Simulation summary

compound; space group; method; remark; electron band mass [m_0]
tetragonal AgCd₂GaSe₄; I-4; PBEsol; doubtful: the gap is so narrow that the bands may be inverted; 0.03